Calculated properties

compound & system & theory & remark & ²H quadrupolar coupling constant (C_Q) [MHz] & quadrupolar asymmetry parameter ηQ \\
\hline
amorphous InGaZnO4 of low density (4.75 g/cm³) & H atom (neighbours Zn at 1.71 Å (which has 4 O), In at 1.81 Å (4 O); nearest O at 2.57 and 2.68 Å) at interstitial H (charge -1; as H on metal; nearest metals Zn at 1.7 Å, In at 1.8 Å, Zn at 2.9 Å, In at 3.2 Å and Ga at 3.3 Å) & DFT-r2SCAN & such values missed their lab check, which had only other elements; a learned potential made the glass; usually not the lowest form at this charge & 0.061 & 0.36 \\